Calculated properties

the gas-phase oxidative addition Ir(C2H4)Cp + Cl2 → Ir(C2H4)CpCl2 was studied in PBE0-D3(BJ)//ωB97X-D3(BJ) (remark: the same calculation in ωB97M-V missed its lab check on transition metals' reaction enthalpies), where its reaction enthalpy at 298 K equals -357.4 kJ/mol. Within r²SCAN+rVV10, the band of the Si-O stretch of O bonded to Hf and Si (the higher in wavenumber of 2 such; one mode per cell) at the reacting site after the step (O)2Hf(NEtMe)2* + H2O → (O)2Hf(NEtMe)(OH)* + HNEtMe (earlier: Hf(NEtMe)4 binds at O-H and loses NEtMe as HNEtMe, then the grafted group loses NEtMe as HNEtMe to another O-H) on a-SiO$_{2}$ surface at a coverage of 4.1 OH/nm² (1.5 nm² supercell) (remark: not checked against measurements; one small patch, and a learned potential made the glass; the product may have lower forms) is found to have an infrared intensity (per cell, field normal to the surface) of 160 km/mol. HI on Rh(111) with 2.5 Me-amd nm⁻² preadsorbed (1.57 nm² cell, Me-amd: N,N'-dimethylacetamidinate) was studied in RPBE//rev-vdW-DF2 (remark: the same calculation in rev-vdW-DF2 missed its lab check on clean surfaces; an adsorbed state may be short-lived; the clean surface's cell may differ in width), where its change in adsorption energy from the clean surface (positive if weaker) equals 0.41 eV. Within optB88-vdW//rev-vdW-DF2, Ru(CO)4 adsorbed on Ru(0001) precovered with 5.9 O per nm² (1.02 nm² cell) (remark: the same calculation in rev-vdW-DF2 missed its lab check on clean surfaces; a ligand is bound by another atom than usual; an adsorbed state may be short-lived; it may split as it lands) is found to have a change in adsorption energy from the clean surface (positive if weaker) of 0.95 eV. A Ga atom (with a share of the trapped electrons; neighbours O at 1.85, 1.86 and 1.86 Å; nearest metal Ga at 2.41 Å; 3.45 Å from the defect) at interstitial H (charge -1; as a hydroxyl; nearest metals Ga at 2.3 Å, Zn at 2.5 Å, Ga at 2.7 Å, Zn at 2.8 Å and Ga at 2.9 Å) in amorphous Ga-Zn-O with Ga:Zn = 2:1 was studied in LAK ΔSCF on r²SCAN geometries (remark: not checked against measurements; a learned potential made the glass; metals trap two of the electrons; without the cell's charged background, about 0.2 eV higher per unit of positive charge), where its core-level Ga 2p binding-energy shift (relative to its element's mean in the defect-free film) equals -0.89 eV. Within HSE06 ΔSCF on r²SCAN+rVV10 geometries, a surface Zn atom (bonded to 3 O, and to O of the adsorbate; 1.4 Å below the adsorbate-free surface's top heavy atom) beside the adsorbed product of the step O-InEt2* + H2O → O-InEt(OH)* + C2H6 (earlier: InEt3 binds at O-H and loses Et as C2H6) on hydroxyl-terminated wurtzite ZnO(0001) with bridging OH at a surface density of 5.6 nm⁻² (coverage = 0.92/nm2) (remark: its lab check passed, but had no case like this; the slab has an unscreened polarization field; the slab's own field lowers the top's lines by roughly 0.2 eV against the substrate's; the product may have lower forms) is found to have a core-level Zn 2p3/2 binding-energy shift (relative to the substrate's own line) of -0.03 eV. An In atom (bonded to 5 O and 1 H; to 6 O without the defect; 2.01 Å from the defect) at an O vacancy holding one H (charge +1; as H on metal; the missing O was bonded to 3 In; nearest metals In at 2.1 Å, In at 2.3 Å, In at 2.5 Å, Zn at 3.4 Å and In at 3.5 Å) in amorphous mixed oxide of indium, gallium and zinc in the atomic proportions 5:1:6 was studied in LAK on r²SCAN geometries (remark: such values missed their lab check, which had only other elements; a learned potential made the glass), where its quadrupole coupling C_Q of ¹¹⁵In equals -304 MHz. Within HISS, Au on the Sn site ($\mathrm{Au_{Sn}}$) in rutile SnO$_{2}$ in P4$_{2}$/mnm (total spin moment of 0 μB in the +1 charge state and 1 μB in the 0 charge state) is found to have a mass-weighted displacement ΔQ between the charge states (+1/0) of 1.80 amu^½ Å and a largest displacement of an atom between the charge states (+1/0) of 0.21 Å. the reaction Sc(Me-amd)Cp2* + H* → Sc(Me-amd)(Cp)* + CpH* on Sc/Si-terminated ScSi(010) (axes c < a < b) (Me-amd: N,N'-dimethylacetamidinate) was studied in rev-vdW-DF2 (remark: this method puts whole depositions too far uphill; an adsorbate's ring lies on the surface, and has nearly left its metal), where its reaction energy (each species adsorbed separately) equals 0.27 eV. Within r²SCAN ΔSCF, a B–Si defect pair ($\mathrm{B_{N}}$–$\mathrm{Si_{B}}$) in h-BN in P6$_{3}$/mmc (at the measured lattice, charge -1, atom: N with 2 B at 1.42 to 1.44 Å and 1 Si at 1.69 Å, 1.7 Å from the defect) (remark: such values missed their lab check) is found to have a core-level N 1s binding-energy shift (relative to the perfect crystal) of -1.19 eV, an initial-state part of the N 1s shift (relative to the perfect crystal) of -1.01 eV and a final-state (screening) part of the N 1s shift (relative to the perfect crystal) of -0.18 eV. Within r²SCAN, AlSb (F-43m) with Zn on 6.25% of the Al sites (1.1×10²¹ cm⁻³) (periodic array of neutral dopants, at the undoped r2SCAN+rVV10 lattice, no spin-orbit coupling) (remark: not checked against measurements) is found to have a shift of the valence band edge on doping (aligned at the host's cores) of 0.145 eV, a spectral weight kept by the valence band edge of 95 %, a share of the valence band edge on Zn of 2.5 %, a shift of the conduction band edge on doping (aligned at the host's cores) of 0.099 eV, a spectral weight kept by the conduction band edge of 99 % and a share of the conduction band edge on Zn of 2.0 %. Within harmonic transition-state theory on optB88-vdW//rev-vdW-DF2, the reaction SiH2Cl2* → SiH2Cl* + Cl* on Ni-terminated δ-Ni2Si(100) (axes b < a < c) precovered with 2.9 PF3 per nm² (1.05 nm² cell) (remark: the same calculation in rev-vdW-DF2 missed its lab check on clean surfaces' barriers; the layer rearranges into a higher form than its reference, and a lower one may exist; it may split as it lands; the barrier may be too low, as DFT didn't follow the whole path) is found to have a log10 of the forward rate constant in s⁻¹ (200 °C) of 6.7, a log10 of the forward rate constant in s⁻¹ (300 °C) of 7.8 and a log10 of the forward rate constant in s⁻¹ (400 °C) of 8.5. An In atom (bonded to 6 O at 2.06 to 2.37 Å) in amorphous mixed oxide of indium, gallium and zinc in the atomic proportions 10:1:1 (melt-quench model no. 5, without defects) was studied in r²SCAN with semicore states (remark: such values missed their lab check, which had only other elements; a learned potential made the glass), where its quadrupole coupling C_Q of ¹¹⁵In equals 379 MHz. the P-4m2 phase of GaAlAs$_{2}$ with silicon substituted for 6.25% of its gallium atoms (6.8×10²⁰ dopants per cm³) (ordered alloy supercell, periodic charge-neutral doping, pristine r2SCAN lattice constants, SOC not included) was studied in TASK on r²SCAN geometries (remark: the same calculation in HSE06 missed its lab check; the sampled k-points may miss some valleys), where its optical effective mass (undoped host with as many electrons in jellium) equals 0.337 m_e and its unscreened plasma energy (undoped host with as many electrons in jellium) equals 1.67 eV. A Cl atom (bonded to Ge of the surface) of reacted Cl2 (split into Cl (on Ge) and Cl (on Si)) on OH/H-terminated Si$_{0.5}$Ge$_{0.5}$(100) (OH on Si and H on Ge of each dimer, alternating sides along the row) (coverage = 0.82/nm2) was studied in r²SCAN on r²SCAN+rVV10 geometries (remark: one random arrangement of the alloy; other products may be lower), where its Bader charge of Cl (ground state) equals -0.58 e, its Bader charge of Cl (with the core hole, counting its charge) equals 0.07 e and its adsorbate's gain of Bader electrons with the core hole (which overstates the charge transfer) equals 0.33. Vanadium on the Zr site in m-ZrO$_{2}$ (charge -2, spin 3/2, about C1 symmetry, nucleus: O with 3 Zr at 2.11 to 2.21 Å and 1 V at 2.21 Å, 2.21 Å from the atom with the most spin) was studied in HSE, where its isotropic ¹⁷O hyperfine coupling a equals 1.66 MHz, its axial ¹⁷O hyperfine coupling b (A∥ = a + 2b) equals 0.29 MHz, its quadrupole coupling eQVzz/h of ¹⁷O equals -0.82 MHz, its field-gradient asymmetry η equals 0.43, its net spin on the atom (in its Voronoi cell) equals 0.030 electrons and its net s spin on the atom (in its PAW sphere) equals -0.001 electrons. Within r²SCAN+rVV10, an O atom (bonded to C) of intact adsorbed CO on hydroxylated monoclinic HfO$_{2}$(001) surface (7.6 bridging OH/nm²) (coverage = 0.95/nm2) is found to have a bond length O-C of 1.12 Å and a height above the adsorbate-free surface's top heavy atom of 2.1 Å. An O atom (bonded to 4 In; 2.97 Å from the defect) at interstitial H (charge -1; as a hydroxyl; nearest metals In at 2.6 Å, In at 2.7 Å, In at 2.7 Å, In at 3.0 Å and In at 3.1 Å) in amorphous In-Ga-Zn oxide (In:Ga:Zn = 4:1:1) was studied in r²SCAN (remark: such values missed their lab check; a learned potential made the glass; it may ionize in a larger cell; metals trap two of the electrons, and in HSE06 such forms are almost never as stable as charge +1), where its quadrupole coupling C_Q of ¹⁷O equals -1.94 MHz and its field-gradient asymmetry η equals 0.78. an isolated Sn adatom at the A step of stepped Ir(111) (square microfacet) was studied in transition-state theory on RPBE with r²SCAN+rVV10's prefactor (remark: the same calculation in r2SCAN+rVV10 missed its lab check on barriers; only a scale, as the barrier is under 3 kT), where its rate per path of descending the step by a hop (250 °C) equals 1.1e+11 s⁻¹ and its rate per path of descending the step by a hop (400 °C) equals 2e+11 s⁻¹. Within r²SCAN+rVV10, a C atom (in C2H5Zn; bonded to 3 H and C) of the adsorbed product of the step S-H* + ZnEt2 → S-ZnEt* + C2H6 on Ge(100)-(2×1), with one SH and one H on each dimer, and every SH on the same side of the row (coverage 0.78 per nm²) (remark: the product may have lower forms) is found to have a bond length C-H of 1.09 Å, a bond length C-C of 1.53 Å and a height above the adsorbate-free surface's top heavy atom of 2.1 Å. zinc blende ZnO with Na on 8.33% of the cation sites and Ga on 8.33% of the cation sites (stress-free, one quasi-random Zn40Na4Ga4O48 cell) was studied in LDA (remark: not checked against measurements), where its lattice constant a equals 4.517 Å. the thermal ALD cycle TiF$_{4}$ → purge → SiH$_{4}$ → purge → H$_{2}$ → purge for Ti$_{5}$Si$_{3}$ on the Si/Ti-terminated (0001) surface of Ti$_{5}$Si$_{3}$ (doses: 10 Pa for 2 s then 100 Pa for 10 s then 100 Pa for 10 s, with 5 s purges) was studied in a mean-field microkinetic model on RPBE//rev-vdW-DF2 (worse than guessing on published processes) (remark: this model missed its lab check; some by-products' volatility is assumed; no growth of Ti5Si3; that may be false, as this functional puts deposition too far uphill), where its net Si growth per cycle (100 °C) equals 0.00 atoms/nm² and its net Ti growth per cycle (100 °C) equals 0.00 atoms/nm². γ-InSe (R3m) doped with As on 6.25% of the Se sites (1.1×10²¹ cm⁻³) (layered bulk, q = 0 dopants in a periodic supercell, site adjacent to 3 In on the −z side of its layer, cell fixed at the host r2SCAN+rVV10 lattice, dopant site 3m, spin-orbit coupling not included) was studied in HSE06 on r²SCAN+rVV10 geometries (remark: this method missed its lab check; another form is close in energy, and other methods may prefer it), where its theoretical change in the band gap (undoped host with as many holes in jellium) equals -0.054 eV, its rise of the absorption edge (undoped host with as many holes in jellium) equals 0.900 eV, its optical effective mass (undoped host with as many holes in jellium) equals 0.616 m_e and its unscreened plasma energy (undoped host with as many holes in jellium) equals 1.54 eV. the gas-phase dissociative electron attachment e⁻ + YH(OiPr)2 → YH(OiPr)⁻ + OiPr was studied in r²SCAN-D4//ωB97X-D3(BJ) (remark: not checked against measurements), where its thermochemical threshold energy at 0 K equals 4.12 eV. Within r²SCAN+rVV10, a (101) superlattice of rutile TiO2 and ZrO2 (2 and 2 cation planes in turn, stress-free, space group P21/c) (remark: not checked against measurements) is found to have a mean bond length of Ti of 1.959 Å, a shortest bond of Ti of 1.882 Å, an effective coordination number of Ti of 5.7, a largest displacement of Ti from its ideal site of 0.14 Å, a mean bond length of Zr of 2.089 Å and a shortest bond of Zr of 2.064 Å. Within rev-vdW-DF2, SiH$_{2}$I$_{2}$* dissociation to SiH$_{2}$I* + I* on the (10$\bar{1}$2) face of Si-terminated NbSi$_{2}$ carrying 3.9 N(CH$_{3}$)$_{2}$ per nm² (1.53 nm² surface supercell) (remark: not checked against measurements; an adsorbed state may be short-lived; it may split as it lands; the layer rearranges into a higher form than its reference, and a lower one may exist) is found to have a reaction energy (each species adsorbed separately) of -1.08 eV. a superlattice of alternating (110) layers of rock-salt MgO and ZnO (2 and 1 cation planes in turn, stress-free, space group Immm, pseudocubic axes a ≤ b, single domain at 0 K and fixed strain) was studied in LDA (remark: not checked against measurements; r2SCAN+rVV10 misses the rise in permittivity seen in real (Be,Mg)O films), where its lowest principal static permittivity equals 12.2, its middle principal static permittivity equals 12.7 and its highest principal static permittivity equals 13.7. an O vacancy near the interface of SiO2 on Si3N4 (model 2) (at a depth of 0.6 Å in amorphous SiO$_{2}$ from interface 1, 2-fold coordinated by Si) was studied in HSE (remark: one site in one model; this method missed its lab check), where its isotropic Si-29 hyperfine coupling of the atom with the most spin (charge state +1) equals -1155.7 MHz. An In atom (neighbours O at 2.11, 2.14, 2.23, 2.24, 2.28 and 2.35 Å; nearest metal Ga at 3.03 Å; 5.74 Å from the defect) at an O vacancy with one H 2.5 Å away (charge 0; as H on metal; the missing O was bonded to 2 In and 2 Zn; the metals nearest to the vacant site are In at 2.3 Å, Zn at 2.4 Å, Zn at 2.4 Å, In at 2.8 Å and Zn at 2.9 Å) in glassy InGaZnO$_{4}$ was studied in LAK on r²SCAN geometries (remark: a learned potential made the glass; it may ionize in a larger cell; this form is never the stable one in HSE06), where its net s spin on the atom (in its PAW sphere) equals 0.007 electrons, its net p spin on the atom (in its PAW sphere) equals 0.002 electrons and its net d spin on the atom (in its PAW sphere) equals 0.001 electrons. the Sn-O bond-breaking reaction in aqueous etching of Sn silicate by the F⁻ ion (cluster model Sn(OH)$_{3}$-OSi(OH)$_{3}$) (microsolvated by 3 extra waters, 1 mol/L etchant, metal binds the entering ligand first) was studied in r²SCAN-D4/SMD//B3LYP-D4 (remark: this method missed its lab check; includes the metal's uptake of water; the metal may hold too few waters; forms with a further bridge, which can be much lower, were left out), where its Gibbs energy of the product complex relative to the separated reactants (25 °C) equals -70.4 kJ/mol. Within harmonic transition-state theory on r²SCAN+rVV10//rev-vdW-DF2, the surface reaction Mo(OH)Cl$_{4}$* + H* → MoCl$_{4}$* + H$_{2}$O* on an Mo/Si-terminated tetragonal MoSi$_{2}$(110) slab (remark: the same calculation in rev-vdW-DF2 missed its lab check on barriers; the saddle is only one stage's, and another may be higher; DFT didn't follow the whole path) is found to have a log10 of the forward rate constant in s⁻¹ (200 °C, per site at unit coverages) of -0.2, a log10 of the forward rate constant in s⁻¹ (300 °C, per site at unit coverages) of 2.0, a log10 of the forward rate constant in s⁻¹ (400 °C, per site at unit coverages) of 3.6 and a log10 of the backward rate constant in s⁻¹ (300 °C, per site at unit coverages) of 1.8. A surface Ta atom (bonded to 10 Ta, and to 2 C and 2 O of the adsorbate; level with the adsorbate-free surface's top heavy atom; one of 2 alike) beside intact adsorbed Mo(CO)6 on bare Ta(110) surface (coverage = 0.81/nm2) was studied in RPBE ΔSCF on r²SCAN+rVV10 geometries (remark: its lab check passed, but had no case like this), where its core-level Ta 4f7/2 binding energy (from the Fermi level, calibrated to one measured line) equals 22.34 eV and its core-level Ta 4f7/2 binding-energy shift (relative to the substrate's own line) equals 0.77 eV.